Calculated properties

Interstitial H in BaCu10P4 in C2/m was studied in DFT-r2SCAN, where its interstitial hydrogen binding energy equals -0.11 eV, its ΔV on adding one H atom equals 0.7 Å3 and its H-induced change in net cell magnetic moment (one atom added) equals 0.00 Bohr magnetons.